First-principles data

## rhombohedral BGaP2 (R3m), under biaxial strain of +2% in the (0001) plane
GGA-PBE results
remark: without LO-TO splitting
highest optical phonon frequency at Γ: 709 1/cm

## TlBr (thallium(I) bromide), two-dimensional crystal
GGA-PBE results
remark: without LO-TO splitting
highest optical phonon frequency at Γ: 105 1/cm

## trigonal HgMgSe2 (P3m1), at 1 gigapascals
GGA-PBE results
remark: without LO-TO splitting
highest optical phonon frequency at Γ: 266 1/cm

## orthorhombic RuSi2Zr (Pmc2_1)
PET-MAD-S 1.6 (machine-learned potential) results
remark: without LO-TO splitting
highest optical phonon frequency at Γ: 402 1/cm